Computed values

crystal & symmetry & case & functional & remark & result \\
\hline
Si(111):H with one H per top Si & - & etch step (*Si)SiH2(OH) + HF(g) + H2O(g) → *SiH + H2O(g) + SiH2F(OH)(g) (HF breaking the last Si-Si back bond, with H2O as the proton's relay), in-plane supercell area: 1.15 nm2 & ωB97M-V//r²SCAN+rVV10 with a CCSD(T) cluster correction & not checked against measurements & initial-state coadsorption energy E_coads for both molecules (negative values indicate binding) -0.85 eV; ΔE (separated reactants → separated products) -1.29 eV; reaction energy before product desorption, relative to the separated reactants -1.70 eV; total desorption energy of both volatile products 0.41 eV \\
gaseous BCl2(OSiH3)⁻ & - & doublet, anion of: dichloro(siloxy)borane & ωB97X-D3(BJ) & the ion is at best metastable & charge on the B atom from Hirshfeld population analysis (HPA) -0.03 e; charge on each chlorine atom by Hirshfeld partitioning -0.28 e; Hirshfeld charge on the siloxo ligand -0.41 e; Hirshfeld spin on B 0.55; Hirshfeld spin on each Cl 0.10; Hirshfeld spin population on the siloxo ligand 0.24 \\
gas-phase ion-pair formation e⁻ + GaMe(NMe2)2 → GaMe(NMe2)⁺ + NMe2⁻ + e⁻ & - & - & ωB97M-V//ωB97X-D3(BJ) & not checked against measurements & minimum energy thermochemically required for the reaction at 0 K 8.80 eV \\
gaseous IrI(CO)2⁻ & - & doublet, anion of: dicarbonyliodoiridium & ωB97X-D3(BJ) & - & R_Ir–I 2.638 Å; distance from central Ir to ligand C 1.835 Å; C–Ir–C interatomic angle 97 deg; smallest angle between Ir–C and Ir–I bonds at the same Ir atom 121 deg; max. bond angle C-Ir-I 143 deg \\
Si–N bond scission by N(CH3)4⁺/OH⁻ in water for the Si(NH2)3-NHSiH3 cluster model of silicon nitride & - & extra explicit H2O: 3, etchant: 1 mol/L, preassociated, mechanism: associative & LC-ωPBE-D3(BJ)/SMD//B3LYP-D4 & this method missed its lab check; in ωB97M-V/SMD it lies below a neighboring minimum, so is no barrier from that side & G_rel of the 3rd TS (H transfer, T = 25 °C, zero at separated reactants) 60.4 kJ mol⁻¹; ΔG(isolated reactants → H-transfer TS4) at 25 °C 57.4 kJ mol⁻¹ \\
dissociation of adsorbed BHOH into adsorbed BOH and H on Ru(0001) & - & - & optB88-vdW//rev-vdW-DF2 & the same calculation in rev-vdW-DF2 missed its lab check; a bond is so stretched that an adsorbate may be little more than its pieces & activation barrier relative to the adsorbed reactant 0.00 eV \\
Au_6 cluster adsorbed on Mo(110) & - & most favorable adsorption geometry found, cluster unreacted with the surface & r²SCAN+rVV10 & this method missed its lab check; a larger cell may hold a lower, longer shape & splitting energy into 4-atom + 2-atom adsorbed clusters 0.28 eV \\
an isolated pair of neutral B and C atoms & - & lowest electronic state found, spin-unrestricted & scalar-relativistic r²SCAN & - & spin-squared expectation value ⟨S²⟩ at 0.25 Å 0.75; spin-squared expectation value ⟨S²⟩ at 0.3 Å 0.75; spin-squared expectation value ⟨S²⟩ at 0.35 Å 0.75; spin-squared expectation value ⟨S²⟩ at 0.4 Å 0.75; spin-squared expectation value ⟨S²⟩ at 0.45 Å 0.75; spin-squared expectation value ⟨S²⟩ at 0.5 Å 0.76 \\
clean Si0.5Ge0.5(001)-2×1 & - & band of the wag of AsH2 bonded to Si (one mode per cell) at the reacting site after the step AsH3(g) → AsH2* + H* (at the two atoms of one dimer (bare Si and bare Si)), slab model with a cell area of 2.5 nm² & rev-vdW-DF2 & the product may have lower forms & harm. freq. 571 cm⁻¹ \\
fluorite-type CoSi2 & - & vanadium substitutional on Co & r2SCAN meta-GGA & not checked against measurements & relaxation volume ΔV_rel 7.3 Å^3; (dE_f/dε_∥)_min over orientations, (001) biaxial strain, tension positive -279 meV/%; largest (most positive or least negative) strain derivative of the formation energy among defect orientations, (001) biaxial tension 32 meV/%; minimum ∂E_form/∂ε over orientations, uniaxial tension along [100] with lateral relaxation -87 meV/%; strain sensitivity of the defect formation energy under [100] uniaxial tensile stress, signed maximum over orientations 107 meV/% \\
OH-terminated amorphous SiO2 (4.1 OH nm⁻²) & - & bis(2,4-dimethylpentadienyl)ruthenium adsorbed on a full inhibitor layer of (dimethylamino)trimethylsilane (bound by SiMe3(NMe2) + H* → SiC3H9* + C2H7N; 2.8 per nm²), at a gas pressure of 10 Pa, in a 1.45 nm² simulation cell & transition-state theory on rev-vdW-DF2//r²SCAN+rVV10 & not checked against measurements; one patch of a glass that a learned potential made; the slab has a lower form; with estimated vibrations & log10(equilibrium coverage) of the molecularly adsorbed species at 250 °C, as a fraction of sites and with reactions neglected -10.9 \\
OH-terminated amorphous HfO2 (6.7 OH nm⁻²) & - & reaction O-H* + Ru(EtCp)2 → O-Ru(EtCp)* + EtCpH (Ru(EtCp)2 = bis(ethylcyclopentadienyl)ruthenium) at a full inhibitor layer of 3-hexyne (bound by hexyne + H* → C6H11*; 2.5 per nm²), less one molecule per cell,, at a gas pressure of 10 Pa, in a 1.19 nm² simulation cell & transition-state theory on optB88-vdW//r²SCAN+rVV10 & not checked against measurements; crowded by its periodic images; from a constrained structure, not a true saddle; one patch of a glass that a learned potential made; with estimated vibrations & Arrhenius activation energy referenced to the adsorbed state at 250 °C 2.18 eV; log10(k/s⁻¹) from the adsorbed state at 250 °C -8.5 \\
gas-phase dissociative ionization e⁻ + InMe2Ph → InMe2⁺ + Ph + 2 e⁻ & - & - & ωB97M-V//ωB97X-D3(BJ) & not checked against measurements & minimum energy thermochemically required for the reaction at 0 K 9.04 eV \\
amorphous InGaZnO4 of low density (5.24 g/cm³) & - & Zn atom (bonded to 4 O; 2.45 Å from the defect) at an O vacancy holding two H (charge +2; as one H on metal and a hydroxyl; the missing O was bonded to 2 Ga and 1 Zn; nearest metals Ga at 1.8 Å, Zn at 2.0 Å, Ga at 2.7 Å, Zn at 3.1 Å and Zn at 3.6 Å) & r2SCAN meta-GGA & not checked against measurements; a learned potential made the glass; without the cell's charged background, about 0.2 eV higher per unit of positive charge; with the core hole its sign may differ & Zn 1s XPS binding energy shift (initial-state approximation) referenced to the mean of all Zn sites in the defect-free film -0.19 eV; Zn 1s BE shift (initial state only, same atom, defective minus pristine) 0.67 eV \\
a-HfO2/a-In2O3 interface with a nearby oxygen vacancy & - & 1.0 Å into the amorphous HfO2 from interface 1, total charge 0, reaction: the O vacancy + H2 → 2 H on its cations & r2SCAN meta-GGA & one path at one site in one model; an end point may not be fully relaxed; may include a change elsewhere in the stack; more than one step, with one saddle converged; the path dips below its end; only H's modes are counted; not checked against measurements & ΔZPE of the forward barrier for H -0.085 eV; forward-barrier shift from zero-point motion with deuterium -0.060 eV; ZPE correction to the reverse activation energy (H) -0.019 eV; ΔZPE‡_rev (D) -0.014 eV; ZPE(final state) − ZPE(initial state), H isotope -0.066 eV; ΔZPE of reaction for D -0.047 eV \\
interstitial O in amorphous In-Ga oxide (In:Ga = 1:2) & - & charge -2, as an oxide ion, with O bonded to Ga at 1.84 Å, Ga at 1.94 Å, In at 2.15 Å & r2SCAN meta-GGA & a learned potential made the glass & wavenumber of the highest harmonic normal mode of the defect in a frozen host 596 cm⁻¹; q_Bader of that O -1.31 e \\
adsorbate-free Cu(100) surface & - & ordered monolayer of the thiol C12H23F3S (R-SH → RS* + ½ H2, R = 12,12,12-trifluorododecyl), 4.51 molecules/nm², 2 per cell & optB88-vdW on rev-vdW-DF2 geometries & not checked against measurements; noisy by about 0.05 eV & surface work function prior to functionalisation 4.85 eV \\
wurtzite GaN & P63mc & interstitial Ni, net spin 2 μB at charge +2 and 1 μB at charge +1 & HISS & the carrier changes its orbital on the way; from an extrapolated curve; such barriers missed their lab check, and real ones can be far lower & classical thermal barrier for electron capture from the 1D configuration-coordinate model, starting charge state +2 1.09 eV \\
gas-phase dissociation GaCl(NEt2)⁺ → Ga(NEt2)⁺ + Cl & - & - & ωB97M-V//ωB97X-D3(BJ) & not checked against measurements; the ion is at best metastable & fragmentation energy at 0 K 2.95 eV \\
clean iridium (111) surface & - & reaction Pt(MeCp)Me3 → C9H15Pt* + H* (dissociative adsorption), 1.02 nm² simulation cell & r²SCAN+rVV10 & - & transition-state interatomic distance of the H–C bond broken in the reaction 1.36 Å; lower bound on the TS imaginary frequency 620 cm⁻¹ \\
the Si vacancy on Si-terminated MnP-type RhSi(011) & - & ideal cut, lowest-energy termination & r2SCAN meta-GGA & this method missed its lab check on pure metals' adatoms & Em (∥ [100]) 2.44 eV; diffusion activation energy Q = E_f + Em along [100], stoichiometric crystal at 300 °C 3.76 eV; migration barrier perpendicular to [100] 1.59 eV; activation energy Q for diffusion transverse to [100], formation plus migration, at exact stoichiometry and 300 °C 2.91 eV \\
the gas-phase silylation RhCl(CO)2 + Si2Cl6 → Rh(SiCl3)(CO)2 + SiCl4 & - & - & ωB97X-D3(BJ) & - & relative entropy ΔS of the singlet TS in step 1 of 2 at 298 K and 1 bar (separated reactants as zero) -200.1 J/(mol K); ZPE correction to the TS enthalpy relative to the isolated reactants (singlet surface, step 1 of 2) 2.8 kJ mol⁻¹ \\
dissociation of Al(N(CH3)2)3I* into Al(N(CH3)2)3* and I* on Al-terminated θ-CuAl2(001) & - & - & r²SCAN+rVV10//rev-vdW-DF2 & the same calculation in rev-vdW-DF2 missed its lab check & activation barrier relative to the adsorbed reactant 0.92 eV \\
CHCHCHCHCCHC* + O* → CCHCHCHCCHC* + OH* step on the (111) surface of Rh & - & - & harmonic transition-state theory on RPBE//rev-vdW-DF2 & - & base-10 logarithm of the per-site forward rate constant in s⁻¹ at 200 °C and unit coverages -1.1; base-10 logarithm of the per-site forward rate constant in s⁻¹ at 300 °C and unit coverages 1.5; base-10 logarithm of the per-site forward rate constant in s⁻¹ at 400 °C and unit coverages 3.3; base-10 logarithm of the per-site reverse rate constant in s⁻¹ at 300 °C and unit coverages 2.5 \\